Formula  Theory  Remark  Result
β-Ga2O3/β-Al1.25Ga0.75O3 interface, strained to β-Ga2O3 (010)  a dielectric-dependent hybrid + spin-orbit coupling  this method failed a lab check: barrier for holes  valence band discontinuity ΔE_v (positive if higher in the first layer) 0.0565 eV
SrSn0.25Ti0.75O3/KTaO3 interface, strained to SrTiO3 (001)  a dielectric-dependent hybrid + spin-orbit coupling  -  valence band discontinuity ΔE_v (positive if higher in the first layer) 0.233 eV; computed band gap of the first layer 3.81 eV; computed band gap of the second layer 3.85 eV
La0.5Y0.5Al0.25Sc0.75O3/Sr0.5Ca0.5Hf0.25Ti0.75O3 interface, strained to CaZrO3 (001)  a dielectric-dependent hybrid + spin-orbit coupling  -  valence band discontinuity ΔE_v (positive if higher in the first layer) 0.000109 eV; computed band gap of the first layer 6.34 eV; computed band gap of the second layer 3.84 eV
KTa0.75Sb0.25O3/Sr0.5Ca0.5Sn0.25Ti0.75O3 interface, strained to K0.5Ag0.5TaO3 (001)  a dielectric-dependent hybrid + spin-orbit coupling  -  valence band discontinuity ΔE_v (positive if higher in the first layer) -0.416 eV; computed band gap of the first layer 4.18 eV; computed band gap of the second layer 3.94 eV